- amorphous HfO<sub>2</sub> surface with an F coverage of 6.7 nm⁻², top Hf atom (originally bonded to 5 F and 1 O) carrying 2 HCOO (the surface has 2 F fewer), 1.19 nm² cell: r²SCAN+rVV10 (remark: one patch of a glass that a learned potential made; the surface is metastable, as it has a lower form) Bader charge of the Hf atom 2.82 e, total Bader charge of the ligands -1.44 e, outward displacement of the Hf atom 0.06 Å, length of the Hf atom's shortest bond to the surface 1.95 Å, number of the Hf atom's remaining bonds to the surface 5
- amorphous SiO<sub>2</sub> with 4.1 OH/nm², reaction [C2H3O2]* + HfCl4 → Cl* + [C2H3O2]HfCl3 at a full inhibitor layer of acetic acid (bound by AcOH + OH* → C2H3O2* + H2O; 3.4 per nm²), less one molecule per cell,, 1.45 nm² cell: r²SCAN+rVV10 (remark: one patch of a glass that a learned potential made; the slab has a lower form) Bader charge of the reacting Si atom at the transition state 3.29 e, Bader charge of the reacting O atom at the transition state -1.39 e, Bader charge of the reacting Hf atom at the transition state 2.49 e, Bader charge of the reacting Cl atom at the transition state -0.67 e
- V_O defect in amorphous InGaZnO<sub>4</sub> generated with a cooling rate of 270 K/ps, 168-atom sample no. 2: HISS + transition-state theory with r²SCAN prefactors (remark: a learned potential made the glass; not checked against measurements; corrected for the glass's own relaxation) log10 of the defect's diffusivity in cm²/s (charge +2, at 100 °C) -26.8, log10 of the defect's diffusivity in cm²/s (charge +2, at 200 °C) -21.0, log10 of the defect's diffusivity in cm²/s (charge +2, at 300 °C) -17.2, log10 of the defect's diffusivity in cm²/s (charge +2, at 400 °C) -14.4
- amorphous Si<sub>3</sub>N<sub>4</sub>, surface groups: 4.3 NH<sub>2</sub>/nm² + 4.3 NH/nm², reaction N-H* + Hf(OiPr)4 → N-Hf(OiPr)3* + iPrOH (Hf(OiPr)4 = tetraisopropoxohafnium) at a full inhibitor layer of acetylacetone (enol) (bound by Hacac + NH2* → C5H7O2* + NH3; 3.4 per nm²), 1.16 nm² cell, gas at 10 Pa: transition-state theory on HSE06-D3(BJ)//r²SCAN+rVV10 (remark: not checked against measurements; crowded by its periodic images; from a constrained structure, not a true saddle; its edge-sharing tetrahedra may be unusually reactive; one patch of a glass that a learned potential made; the slab has a lower form; with estimated vibrations) Arrhenius activation energy of the reaction from the adsorbed state (250 °C) 5.76 eV, log10 of the rate constant of the reaction from the adsorbed state in s⁻¹ (250 °C) -42.4
- diamond cubic silicon [Fd-3m], substitutional B dopant next to a substitutional Pt dopant, charge 0, spin 1/2, about C3v symmetry, nucleus: Si with 4 Si at 2.35 to 2.40 Å, 3.64 Å from the atom with the most spin, mean of 3 alike: PBEsol on HSE06 geometries (remark: the isotropic part lacks core polarization) isotropic ²⁹Si hyperfine coupling a -29.0 MHz, axial ²⁹Si hyperfine coupling b (A∥ = a + 2b) -4.94 MHz
- bare Mo(110) slab, reaction Hacac → acac* + H* (by O-H scission; Hacac = acetylacetone (enol)), 1.12 nm² cell: optB88-vdW//r²SCAN+rVV10 (remark: not checked against measurements) reaction energy (from the separated reactants to the adsorbed products) -3.25 eV
- the reaction SiH(CH3)3* → SiH(CH3)2* + CH3* on Ru(0001): optB88-vdW//rev-vdW-DF2 (remark: the same calculation in rev-vdW-DF2 missed its lab check; it probably has a faster way to split) activation barrier from the adsorbed reactant 1.02 eV, energy of the transition state relative to the gas-phase reactant 0.51 eV